DSH+SOC run on CaZn4Se4Te in Imm2 finished: computed energy gap = 2.29 eV
r2SCAN meta-GGA run on NVZr in P3m1, no. 156 finished: density of states within about 0.2 eV of the Fermi energy = 0.471 states/eV per atom, average electron speed at the Fermi level = 2.492 10⁵ m/s, directionally averaged bare plasma frequency = 2.768 eV, unscreened plasma frequency along c = 3.142 eV, ρ_0λ averaged over transport directions = 23.51 10⁻¹⁶ Ω m², basal-plane ρλ = 26.23 10⁻¹⁶ Ω m²
HSE06 hybrid DFT run on Ge2SbScSe5 in Cm, no. 8 finished: computed energy gap = 1.05 eV
r2SCAN meta-GGA run on Au4BaO4Sr in I-4m2, no. 119 finished: cell volume per atom = 18.4 Å3/atom
HSE06 hybrid DFT run on HfRu4V3 in P4/mmm, no. 123 finished: net spin moment = 0.38 μB per atom
DFT-LDA run on Sb2Sc3Te in P-3m1, no. 164 finished: density of states within about 0.2 eV of the Fermi energy = 0.365 states/eV per atom
DFT-LDA run on La2Rh in Fm-3m finished: density of states within about 0.2 eV of the Fermi energy = 0.986 states/eV per atom, average electron speed at the Fermi level = 4.403 10⁵ m/s, C11 = 115.6 GPa, C12 = 43.05 GPa, C44 = -6.96 GPa
PET-OMat-S (machine-learned potential) run on CGaV2 in R3m, no. 160 (remark: without LO-TO splitting) finished: maximum zone-center phonon frequency (no LO-TO splitting) = 692 cm⁻¹